{"formula": "SiO2 on Si(110)", "case": "Si dangling bond (backed by three Si, a centre of the Pb family) with added H near the interface, 0.9 Å into the Si from interface 2", "xc": "r2SCAN", "remark": "one site in one model; shallow levels aren't counted; a lower structure may be missing", "charge state of lowest formation energy over the whole Si band gap [e]": 0.00}